HISS predicts that V3Mo4 in R-3 has a near-Fermi-level density of states (DOS, window half-width ≈ 0.4 eV) of 0.614 states/eV per atom.

r²SCAN-L predicts that Pt23PdTe12 in Cm has a near-Fermi-level density of states (DOS, window half-width ≈ 0.4 eV) of 0.451 states/eV per atom.

HSE06 predicts that Hg_Al in purple plague (AuAl2) (1 in every 16 substituted) has a near-Fermi-level density of states (DOS, window half-width ≈ 0.4 eV) of 0.262 states/eV per atom.

LDA predicts that potassium hexabromoiridate(IV) (K2IrBr6) in C2/m has a near-Fermi-level density of states (DOS, window half-width ≈ 0.4 eV) of 0.763 states/eV per atom and a largest atomic spin magnetic moment of 0.000 μB.

r²SCAN gives Br substituting for S (site 4 of 4) in TaPt3S4Se4 in P3m1 (1 in 12) a near-Fermi-level density of states (DOS, window half-width ≈ 0.4 eV) of 0.190 states/eV per atom.

HISS gives neutral Va_Cu in Cu2Sc5 in C2/c (periodic cell with 28 atoms) a near-Fermi-level density of states (DOS, window half-width ≈ 0.4 eV) of 0.601 states/eV per atom.

PBEsol gives AlFeRu2 in R-3m a near-Fermi-level density of states (DOS, window half-width ≈ 0.4 eV) of 0.714 states/eV per atom and a largest atomic spin magnetic moment of 2.738 μB.

OFR2 predicts that neutral N_i in Zn5Ag2Ir in C2/m (periodic cell with 32 atoms) has a near-Fermi-level density of states (DOS, window half-width ≈ 0.4 eV) of 0.279 states/eV per atom.